Simulation summary

When (Ca, Zr) co-doped layered hexagonal AlN with 16.7% Ca and 16.7% Zr on the cation sites, layers held flat (+3% biaxial strain relative to the wurtzite phase's (0001) plane, one Al$_{32}$Ca$_8$Zr$_8$N$_{48}$ SQS cell) is calculated with LDA (remark: not checked against measurements), the cell parameter a is 3.384 angstrom and the unit-cell edge c is 4.447 angstrom.

We ran LDA on Mg-doped zinc-blende BeO (41.7% of cations replaced) (no applied stress, one SQS realization with cell contents Be$_{28}$Mg$_{20}$O$_{48}$) (remark: not checked against measurements) and found that its cell parameter a is 4.076 angstrom.

When sphalerite-type AlN with Be and Sn occupying 8.33% and 8.33% of the cation sublattice, respectively (no applied stress, one SQS realization with cell contents Al$_{40}$Be$_4$Sn$_4$N$_{48}$) is calculated with r2SCAN (remark: not checked against measurements), the cell parameter a is 4.389 angstrom.

When perovskite SrTiO3 with 4 Pb for Sr in 8 formula units (one quasi-random cell, stress-free, space group P42mc, pseudocubic axes a ≤ b ≤ c) is calculated with PBEsol (remark: not checked against measurements), the lattice parameter along the a axis is 3.890 angstrom, the cell parameter along the b axis is 3.890 angstrom, the cell parameter along the c axis is 4.008 angstrom, the V/f.u. is 60.64 Å^3 and the mean angle subtended at a shared anion by adjacent octahedral cations is 169.1 deg.

When wurtzite-phase Al$_{0.67}$Sc$_{0.33}$N in which arsenic occupies 8.33% of the anion positions (no applied stress, one SQS realization with cell contents Al$_{32}$Sc$_{16}$N$_{44}$As$_4$) is calculated with PBEsol (remark: not checked against measurements), the cell parameter a is 3.324 angstrom and the unit-cell edge c is 5.116 angstrom.

When (Zn, Ti) co-doped layered hexagonal AlN with 8.33% Zn and 8.33% Ti on the cation sites, layers held flat (0% biaxial strain relative to the wurtzite phase's (0001) plane, one Al$_{40}$Zn$_4$Ti$_4$N$_{48}$ SQS cell) is calculated with PBEsol (remark: not checked against measurements), the cell parameter a is 3.145 angstrom and the unit-cell edge c is 4.460 angstrom.

When zinc-blende-phase Zn$_{0.67}$Mg$_{0.33}$O alloyed with S on 2.08% of the anion sublattice (no applied stress, one SQS realization with cell contents Zn$_{32}$Mg$_{16}$O$_{47}$S) is calculated with r2SCAN (remark: not checked against measurements), the cell parameter a is 4.570 angstrom.

We ran r2SCAN on Be-doped layered hexagonal ZnO (8.33% of cation sites, layers held flat) (+2% biaxial strain relative to the wurtzite phase's (0001) plane, one Zn$_{44}$Be$_4$O$_{48}$ SQS cell) (remark: not checked against measurements) and found that its cell parameter a is 3.252 angstrom and its unit-cell edge c is 4.776 angstrom.

When polar orthorhombic (Pca21) Hf0.5Zr0.5O2 with Sc on 6.25% of the cation sites and P on 6.25% of the cation sites (stress-free, one quasi-random Hf14Zr14Sc2P2O64 cell) is calculated with LDA (remark: not checked against measurements), the cell parameter a is 5.194 angstrom, the unit-cell edge b is 4.964 angstrom and the unit-cell edge c is 5.022 angstrom.

We ran r2SCAN+rVV10 on cubic rocksalt (B1) AlN with magnesium and tin substituting 16.7% and 16.7% of the cations, respectively (no applied stress, one SQS realization with cell contents Al$_{32}$Mg$_8$Sn$_8$N$_{48}$) (remark: not checked against measurements) and found that its cell parameter a is 4.188 angstrom.

We ran LDA on a SrTiO$_3$/CaTiO$_3$ superlattice (perovskite structure, (110) orientation) (3 and 1 cation planes in turn, stress-free, space group Pnc2, pseudocubic axes a ≤ b) (remark: not checked against measurements) and found that its lattice parameter along the a axis is 3.828 angstrom, its cell parameter along the b axis is 3.828 angstrom, its cell parameter along the c axis is 3.858 angstrom, its V/f.u. is 56.52 Å^3 and its mean angle subtended at a shared anion by adjacent octahedral cations is 163.8 deg.

We ran LDA on (Ba, Zr) co-substituted perovskite CaTiO$_3$ (4 Ba on Ca sites and 4 Zr on Ti sites per 8 formula units) (space group P1, single quasi-random configuration, relaxed stress-free cell, referred to pseudocubic axes a ≤ b ≤ c) (remark: not checked against measurements) and found that its lattice parameter along the a axis is 3.934 angstrom, its cell parameter along the b axis is 3.969 angstrom, its cell parameter along the c axis is 4.029 angstrom and its V/f.u. is 62.91 Å^3.

When KTaO$_3$ perovskite ((111) film at 0% biaxial strain, space group Pm-3m, pseudocubic axes a ≤ b ≤ c) is calculated with LDA (remark: not checked against measurements), the lattice parameter along the a axis is 3.957 angstrom, the cell parameter along the b axis is 3.957 angstrom, the cell parameter along the c axis is 3.958 angstrom, the V/f.u. is 61.98 Å^3 and the mean angle subtended at a shared anion by adjacent octahedral cations is 180.0 deg.

When layered hexagonal (held flat) GaN with Be on 16.7% of the cation sites and Hf on 16.7% of the cation sites (stress-free, one quasi-random Ga32Be8Hf8N48 cell) is calculated with r2SCAN (remark: not checked against measurements), the cell parameter a is 3.297 angstrom and the unit-cell edge c is 4.782 angstrom.

When (Zn, O)-codoped zb-Al$_{0.67}$Sc$_{0.33}$N (Zn on 2.08% of cation sites, O on 2.08% of anion sites) (no applied stress, one SQS realization with cell contents Al$_{31}$Sc$_{16}$ZnN$_{47}$O) is calculated with LDA (remark: not checked against measurements), the cell parameter a is 4.498 angstrom.

When (Zn, Si) co-doped layered hexagonal AlN with 16.7% Zn and 16.7% Si on the cation sites, layers held flat (+2% biaxial strain relative to the wurtzite phase's (0001) plane, one Al$_{32}$Zn$_8$Si$_8$N$_{48}$ SQS cell) is calculated with LDA (remark: not checked against measurements), the cell parameter a is 3.141 angstrom and the unit-cell edge c is 4.372 angstrom.